Simulation summary

La2IBr2 in No. 12 | r2SCAN+rVV10 | states at the Fermi level per eV per atom of its element (La 5d): 0.79 | states at the Fermi level per eV per atom of its element (La 4f): 0.14 | states at the Fermi level per eV per atom of its element (I 5p): 0.044 | states at the Fermi level per eV per atom of its element (Br 4p): 0.028
FeCr in No. 67 | r²SCAN | states at the Fermi level per eV per atom of its element (Cr 3d): 0.73 | states at the Fermi level per eV per atom of its element (Fe 3d): 0.43
BaCu4Sb2 in R-3m | r²SCAN | states at the Fermi level per eV per atom of its element (Ba 5d): 0.84 | states at the Fermi level per eV per atom of its element (Cu 3d): 0.085 | states at the Fermi level per eV per atom of its element (Sb 5s): 0.011 | states at the Fermi level per eV per atom of its element (Sb 5p): 0.32
Cu3Au3Al2 in Immm | r²SCAN | states at the Fermi level per eV per atom of its element (Cu 3d): 0.086 | states at the Fermi level per eV per atom of its element (Au 5d): 0.081 | states at the Fermi level per eV per atom of its element (Al 3p): 0.30
YCu6O8Cl in Fm-3m | r²SCAN | states at the Fermi level per eV per atom of its element (Y 4d): 0.009 | states at the Fermi level per eV per atom of its element (Cu 3d): 0.12 | states at the Fermi level per eV per atom of its element (Cl 3p): 0.015 | states at the Fermi level per eV per atom of its element (O 2p): 0.11
Ta12BaS16 in No. 8 | r²SCAN | states at the Fermi level per eV per atom of its element (Ba 5d): 0.020 | states at the Fermi level per eV per atom of its element (Ta 5d): 0.17 | states at the Fermi level per eV per atom of its element (S 3p): 0.026
Sn2Pd6Sr3 in No. 229 | r²SCAN | states at the Fermi level per eV per atom of its element (Sr 4d): 0.51 | states at the Fermi level per eV per atom of its element (Pd 4d): 0.30 | states at the Fermi level per eV per atom of its element (Sn 5s): 0.032 | states at the Fermi level per eV per atom of its element (Sn 5p): 0.98
Rh4Tb5Ge10 in No. 127 | r²SCAN | states at the Fermi level per eV per atom of its element (Tb 5d): 0.42 | states at the Fermi level per eV per atom of its element (Rh 4d): 0.38 | states at the Fermi level per eV per atom of its element (Ge 4s): 0.029 | states at the Fermi level per eV per atom of its element (Ge 4p): 0.24
Fe9V2La in No. 166 | r²SCAN | states at the Fermi level per eV per atom of its element (La 5d): 0.27 | states at the Fermi level per eV per atom of its element (La 4f): 0.034 | states at the Fermi level per eV per atom of its element (V 3d): 1.06 | states at the Fermi level per eV per atom of its element (Fe 3d): 0.55
W2NiIr in Pmmm | r²SCAN | states at the Fermi level per eV per atom of its element (W 5d): 0.58 | states at the Fermi level per eV per atom of its element (Ni 3d): 0.79 | states at the Fermi level per eV per atom of its element (Ir 5d): 0.31
PuCd2Cs3Br9 in No. 164 | r2SCAN+U | states at the Fermi level per eV per atom of its element (Cd 4d): 0.001 | states at the Fermi level per eV per atom of its element (Pu 6d): 0.021 | states at the Fermi level per eV per atom of its element (Pu 5f): 2.72 | states at the Fermi level per eV per atom of its element (Br 4p): 0.029
Sc3CSb in Pm-3m | r²SCAN | states at the Fermi level per eV per atom of its element (Sc 3d): 0.85 | states at the Fermi level per eV per atom of its element (C 2p): 0.083 | states at the Fermi level per eV per atom of its element (Sb 5s): 0.014 | states at the Fermi level per eV per atom of its element (Sb 5p): 0.085
Tl4Y3PaTe8 in R-3m | r2SCAN+rVV10 | states at the Fermi level per eV per atom of its element (Te 5p): 0.025
SrSb5 in No. 12 | r2SCAN+rVV10 | states at the Fermi level per eV per atom of its element (Sr 4d): 0.22 | states at the Fermi level per eV per atom of its element (Sb 5s): 0.043 | states at the Fermi level per eV per atom of its element (Sb 5p): 0.34
Ni3Ti3GeSi2 in No. 189 | r²SCAN | states at the Fermi level per eV per atom of its element (Ti 3d): 0.95 | states at the Fermi level per eV per atom of its element (Ni 3d): 0.61 | states at the Fermi level per eV per atom of its element (Ge 4s): 0.019 | states at the Fermi level per eV per atom of its element (Ge 4p): 0.28 | states at the Fermi level per eV per atom of its element (Si 3p): 0.097
Ag2Au3In in Pmmn | r²SCAN | states at the Fermi level per eV per atom of its element (Ag 4d): 0.046 | states at the Fermi level per eV per atom of its element (Au 5d): 0.082 | states at the Fermi level per eV per atom of its element (In 5s): 0.12 | states at the Fermi level per eV per atom of its element (In 5p): 0.49
Y3Mg3Pd2Zn in P-62m | r²SCAN | states at the Fermi level per eV per atom of its element (Y 4d): 1.21 | states at the Fermi level per eV per atom of its element (Pd 4d): 0.14 | states at the Fermi level per eV per atom of its element (Zn 3d): 0.009
Ga4Pt3MnY2 in No. 115 | r²SCAN | states at the Fermi level per eV per atom of its element (Y 4d): 0.80 | states at the Fermi level per eV per atom of its element (Mn 3d): 0.52 | states at the Fermi level per eV per atom of its element (Pt 5d): 0.28 | states at the Fermi level per eV per atom of its element (Ga 4s): 0.043 | states at the Fermi level per eV per atom of its element (Ga 4p): 0.51
HgNaSb in No. 186 | r2SCAN+rVV10 | states at the Fermi level per eV per atom of its element (Hg 5d): 0.005 | states at the Fermi level per eV per atom of its element (Sb 5s): 0.004 | states at the Fermi level per eV per atom of its element (Sb 5p): 0.082
Zr2RhAs in Amm2 | r²SCAN | states at the Fermi level per eV per atom of its element (Zr 4d): 1.04 | states at the Fermi level per eV per atom of its element (Rh 4d): 0.62 | states at the Fermi level per eV per atom of its element (As 4s): 0.016 | states at the Fermi level per eV per atom of its element (As 4p): 0.095
CrCoTeO6 in No. 163 | r2SCAN+U | states at the Fermi level per eV per atom of its element (Co 3d): 0.45 | states at the Fermi level per eV per atom of its element (Cr 3d): 0.76 | states at the Fermi level per eV per atom of its element (Te 5s): 0.011 | states at the Fermi level per eV per atom of its element (Te 5p): 0.016 | states at the Fermi level per eV per atom of its element (O 2p): 0.19
MgCrRh4In2 in P4/mmm | r²SCAN | states at the Fermi level per eV per atom of its element (Cr 3d): 1.49 | states at the Fermi level per eV per atom of its element (Rh 4d): 0.80 | states at the Fermi level per eV per atom of its element (In 5s): 0.019 | states at the Fermi level per eV per atom of its element (In 5p): 0.10
La3Ge3Cl2 in No. 12 | r2SCAN+rVV10 | states at the Fermi level per eV per atom of its element (La 5d): 0.45 | states at the Fermi level per eV per atom of its element (La 4f): 0.078 | states at the Fermi level per eV per atom of its element (Ge 4s): 0.009 | states at the Fermi level per eV per atom of its element (Ge 4p): 0.14 | states at the Fermi level per eV per atom of its element (Cl 3p): 0.019
Sc3Sb2Te in Immm | r2SCAN+rVV10 | states at the Fermi level per eV per atom of its element (Sc 3d): 0.63 | states at the Fermi level per eV per atom of its element (Sb 5s): 0.003 | states at the Fermi level per eV per atom of its element (Sb 5p): 0.070 | states at the Fermi level per eV per atom of its element (Te 5s): 0.003 | states at the Fermi level per eV per atom of its element (Te 5p): 0.057
ThSiH in No. 63 | r²SCAN | states at the Fermi level per eV per atom of its element (Th 6d): 0.54 | states at the Fermi level per eV per atom of its element (Th 5f): 0.35 | states at the Fermi level per eV per atom of its element (Si 3p): 0.23 | states at the Fermi level per eV per atom of its element (H 1s): 0.014
Ni2TiScH6 in No. 38 | r²SCAN | states at the Fermi level per eV per atom of its element (Sc 3d): 0.45 | states at the Fermi level per eV per atom of its element (Ti 3d): 1.03 | states at the Fermi level per eV per atom of its element (Ni 3d): 0.64 | states at the Fermi level per eV per atom of its element (H 1s): 0.029
Ni4Ca3Ge4 in No. 217 | r²SCAN | states at the Fermi level per eV per atom of its element (Ca 3d): 0.41 | states at the Fermi level per eV per atom of its element (Ni 3d): 0.92 | states at the Fermi level per eV per atom of its element (Ge 4s): 0.024 | states at the Fermi level per eV per atom of its element (Ge 4p): 0.57
Au4Pd3Hf2 in No. 12 | r²SCAN | states at the Fermi level per eV per atom of its element (Hf 5d): 0.53 | states at the Fermi level per eV per atom of its element (Pd 4d): 0.16 | states at the Fermi level per eV per atom of its element (Au 5d): 0.052
NaCl-type DySb | r2SCAN+rVV10 | states at the Fermi level per eV per atom of its element (Dy 5d): 0.13 | states at the Fermi level per eV per atom of its element (Sb 5s): 0.00 | states at the Fermi level per eV per atom of its element (Sb 5p): 0.091
Cr3Ru in P4/mmm | r²SCAN | states at the Fermi level per eV per atom of its element (Cr 3d): 0.69 | states at the Fermi level per eV per atom of its element (Ru 4d): 1.27
Al3Au4Ca in No. 123 | r²SCAN | states at the Fermi level per eV per atom of its element (Ca 3d): 0.33 | states at the Fermi level per eV per atom of its element (Au 5d): 0.090 | states at the Fermi level per eV per atom of its element (Al 3p): 0.45
Sn4Au3AgCa2 in No. 115 | r²SCAN | states at the Fermi level per eV per atom of its element (Ca 3d): 0.27 | states at the Fermi level per eV per atom of its element (Ag 4d): 0.081 | states at the Fermi level per eV per atom of its element (Au 5d): 0.095 | states at the Fermi level per eV per atom of its element (Sn 5s): 0.060 | states at the Fermi level per eV per atom of its element (Sn 5p): 0.49